How well do first-principles methods describe SbTeI (Pnma)?

### Density
| source | value | notes |
|---|---|---|
| r²SCAN | 5.53 g/cm³ | calculated |
| r2SCAN+rVV10 | 5.86 g/cm³ | calculated |
| HSE06+D3 | 6.38 g/cm³ | calculated |
| optB86b-vdW | 5.72 g/cm³ | calculated |
| r2SCAN+D4 | 5.76 g/cm³ | calculated |
| rev-vdW-DF2 | 5.88 g/cm³ | calculated |
| lab | 5.96 g/cm³ | 298 K, X-ray |